Computed values

According to TASK, an O monovacancy near the interface of ZnO(11-20) capped with amorphous Al2O3 (interface 1, 2.3 Å into ZnO, 4×Zn coordination) (remark: one site in one model; shallow levels aren't counted) has a stable charge with the Fermi level at the VBM of ZnO of 2 e and a stable charge with the Fermi level at the CBM of ZnO of 0.00 e.